When monoclinic Pa2Br5 [P2_1/m] is calculated with r2SCAN+rVV10, the net magnetic moment is 0.0 μB/atom.
We ran r2SCAN on orthorhombic Tl2BaIrO6 [Pmn2_1] and found that its net magnetic moment is 0.1 μB/atom.
We ran r2SCAN+U+rVV10 on rhombohedral HgMnI2 [R-3m] and found that its net magnetic moment is 0.0 μB/atom.
We ran r2SCAN on trigonal Sc3InCN [P-3m1] and found that its net magnetic moment is 0.0 μB/atom.
When monoclinic TiCrB [C2/m] is calculated with r2SCAN, the net magnetic moment is 0.0 μB/atom.
We ran r2SCAN on tetragonal Mg2Co5ZnB2 [P4/mbm] and found that its net magnetic moment is 0.1 μB/atom.
When triclinic Mn4(P4O13)(PO4)(P2O7) [P-1] is calculated with r2SCAN+U, the net magnetic moment is 0.4 μB/atom.
When tetragonal MgVRh4Ga2 [P4/mmm] is calculated with r2SCAN, the net magnetic moment is 0.0 μB/atom.
When triclinic C10H8CuN2O6PV [P-1] is calculated with r2SCAN+rVV10, the net magnetic moment is 0.0 μB/atom.
We ran r2SCAN on tetragonal CrPt2Cu [I4/mmm] and found that its net magnetic moment is 0.0 μB/atom.
When triclinic TlCuCoCl5 [P1] is calculated with r2SCAN+U+rVV10, the net magnetic moment is 0.0 μB/atom.
When monoclinic NaTlRuBr6 [C2] is calculated with r2SCAN+rVV10, the net magnetic moment is 0.0 μB/atom.